First-principles data

FeMoF6 in R-3
functional: r²SCAN+U
crystal density: 4.16 g/cm³
energy relative to competing phases: -7 meV atom⁻¹

RbInO2 in R-3m
functional: hybrid DFT (HSE06)
calculated E_gap: 3.62 eV